Simulation summary

Within r2SCAN+rVV10, a 6-layer stack of WSe2 in AbA BcB CaC AbA BcB AbA stacking (site order: bottom to top, uppercase = anion) (remark: not checked against measurements) is found to have a mean on-site electrostatic potential of layer 5 with respect to that of layer 4 (layers labeled from the bottom) of -47.9 mV, a number of electrons transferred per unit area from layer 4 to layer 5 above it of 1.47 ×10¹² cm⁻², a mean on-site electrostatic potential of layer 6 with respect to that of layer 5 (layers labeled from the bottom) of 38.8 mV and a number of electrons transferred per unit area from layer 5 to layer 6 above it of -1.36 ×10¹² cm⁻².